Simulation summary

| Compound | Symmetry | Functional | Nearest neighbours (In–Ge) [Å] | Nearest neighbours (In–In) [Å] | Nearest neighbours (Ba–Ge) [Å] | Nearest neighbours (Ba–In) [Å] |
|---|---|---|---|---|---|---|
| Ba4In3Ge | Pmm2, #25 | r²SCAN | 2.94 | 2.99 | 3.59 | 3.59 |